compound, symmetry, functional, result
MnPtBr6, R-3, HISS, G_Hill 16.87 GPa; Young's modulus (Voigt–Reuss–Hill average) 42.82 GPa; elastic constant C11 46.79 GPa; elastic constant C12 14.07 GPa; elastic constant C13 25.24 GPa; elastic constant C33 65.73 GPa
Cs3KS2, P-4m2, DFT-PBEsol, conduction-band effective mass 0.35 m_e